DFT results

Mo/Si-terminated tetragonal MoSi₂(110) with one Mo atom at 2.3 Å depth replaced by Ru by rev-vdW-DF2 => h_Ru above the clean-surface top atomic plane -2.37 Å, shift of Ru from its lattice site 0.06 Å, distance from the ruthenium atom to its nearest silicon neighbor 2.56 Å, Bader charge on Ru -0.66 e, largest atomic displacement in the host lattice 0.08 Å